{"compound": "CH3–Si(111) with 100% coverage of the atop sites", "system": "surface Si atom (bonded to 3 Si, and to C of the adsorbate; 1.9 Å below the adsorbate-free surface's top heavy atom) beside reacted CF2 (turned into C2H3F2 (with CH3 from the slab, on Si)), coverage 0.87 per nm²", "method": "r²SCAN+rVV10", "remark": "other products may be lower", "d_min(Si–Si) [Å]": 2.35, "d_max(Si–Si) [Å]": 2.36, "Si–C bond length to the adsorbate [Å]": 1.97}